compound & symmetry & functional & relative energy vs. the P3m1 polymorph [meV per atom] \\
\hline
3C-SiC & F$\bar{4}$3m & GGA-PBEsol & -0.98 \\